Computed values

* zinc blende Si0.5Ge0.5 (F-43m, cubic), Fe incorporated on the Si sublattice (FeSi), an ordered alloy, charge 0, spin 2, about C3v symmetry, nucleus: Ge with 4 Si at 2.39 to 2.40 Å, 6.06 Å from the atom with the most spin, mean of 6 alike: r2SCAN on HSE06 geometries (remark: a mean over unlike nuclei or directions) net spin within the atom's Voronoi cell 0.016 electrons
* α-cristobalite SiO2(101) with 4.9 NH2 per nm², band of the rock of CH3 bonded to C (mixed with the rock of CH2 bonded to C and N; the 3rd highest in wavenumber of 3 such; 2 modes per cell) at the reacting site after the step N-H* + Hf(NEtMe)4 → N-Hf(NEtMe)3* + HNEtMe, 1.6 nm² cell: DFT (PBEsol) (remark: not checked against measurements; one of several forms of this termination; the product may have lower forms) surface-normal component of the infrared intensity per cell 3.1 km/mol